Calculated properties

Calculations on a rearranged configuration of clean monoclinic HfO₂(001) after HF adsorption at 8.5 molecules/nm² (1.05 nm² supercell) with r2SCAN+rVV10 (remark: a rebuilt layer, which a real surface needn't reach) yield a mean QTAIM (Bader) atomic charge in the starting surface, surface Hf subsequently bonded to 2 added F of 2.65 e, a mean Bader charge of surface Hf bonded to 2 added F, after modification of 2.79 e, a mean d(Hf–O) of intact back bonds, pre-modification, surface Hf receiving 2 added F of 2.069 Å and a mean d(Hf–O) of intact back bonds, post-modification, surface Hf with 2 added F of 2.151 Å.